Pb8Tb18MnI18 (space group Cm, monoclinic) was studied in r2SCAN+rVV10, where its shear modulus μ equals 12 GPa and its elastic modulus equals 31 GPa. Within r2SCAN, KLaO (space group P4/nmm, tetragonal) is found to have a shear modulus μ of 8 GPa and an elastic modulus of 20 GPa. Zr3WRe5 (space group R-3, rhombohedral) was studied in r2SCAN, where its shear modulus μ equals 69 GPa and its elastic modulus equals 190 GPa. Ni3InSbS2 (space group R-3m, rhombohedral) was studied in r2SCAN, where its shear modulus μ equals 40 GPa and its elastic modulus equals 103 GPa. monoclinic Y2MoO6 was studied in r2SCAN, where its shear modulus μ equals 57 GPa and its elastic modulus equals 149 GPa. ordered W0.5Mo0.5O3 (space group P2_1/m, monoclinic) was studied in r2SCAN+rVV10, where its shear modulus μ equals 49 GPa and its elastic modulus equals 122 GPa. Within r2SCAN, Sr23SiO24 (space group Pm, monoclinic) is found to have a shear modulus μ of 47 GPa and an elastic modulus of 119 GPa. Within r2SCAN, KSr3SbO6 (space group C2/c, monoclinic) is found to have a shear modulus μ of 42.9 GPa and an elastic modulus of 109 GPa. Within r2SCAN, W4B3 (space group C2/m, monoclinic) is found to have a shear modulus μ of 159 GPa and an elastic modulus of 411 GPa. Within r2SCAN, Li6Ba8Mg2NF23 (space group I4/mmm) is found to have a shear modulus μ of 47 GPa and an elastic modulus of 118 GPa. C6Cl6 (space group P21/c) was studied in r2SCAN+rVV10, where its shear modulus μ equals 7 GPa and its elastic modulus equals 17 GPa. ordered Cd0.25Zn0.75InGeN3 (space group P1, triclinic) was studied in r2SCAN, where its shear modulus μ equals 76 GPa and its elastic modulus equals 198 GPa. Within r2SCAN, Ra6Pt2Se (space group C2/m, monoclinic) is found to have a shear modulus μ of 6 GPa and an elastic modulus of 15 GPa. Within r2SCAN, PrNdF6 (space group C2, monoclinic) is found to have a shear modulus μ of 49 GPa and an elastic modulus of 130 GPa. Within PBEsol, alpha-lanthanum metaborate is found to have a shear modulus μ of 54 GPa and an elastic modulus of 142 GPa. Within PBEsol, FeCo2Sn3 (space group Cmmm) is found to have a shear modulus μ of 62 GPa and an elastic modulus of 162 GPa. Within r2SCAN+U, SrFe2O4 (space group I422) is found to have a shear modulus μ of 27 GPa and an elastic modulus of 70 GPa. Within r2SCAN, CoV3O9 (space group C2/c, monoclinic) is found to have a shear modulus μ of 35 GPa and an elastic modulus of 85 GPa. LuPaO4 (space group I4_1/amd, tetragonal) was studied in r2SCAN, where its shear modulus μ equals 90 GPa and its elastic modulus equals 238 GPa. Within r2SCAN, NaMn2Si2Te6 (space group P-31c, trigonal) is found to have a shear modulus μ of 16 GPa and an elastic modulus of 43 GPa. Cu2Cd5InS8 (space group Pm, monoclinic) was studied in r2SCAN, where its shear modulus μ equals 17 GPa and its elastic modulus equals 46 GPa. MoB2S4 (space group P3m1) was studied in r2SCAN+rVV10, where its shear modulus μ equals 43 GPa and its elastic modulus equals 104 GPa. Within r2SCAN, double perovskite Sr2ScNbO6 (space group P2_1/c, monoclinic) is found to have a shear modulus μ of 89 GPa and an elastic modulus of 225 GPa. Within r2SCAN, ScZr2Co4Ge2Si2 (space group Immm, orthorhombic) is found to have a shear modulus μ of 101 GPa and an elastic modulus of 246 GPa.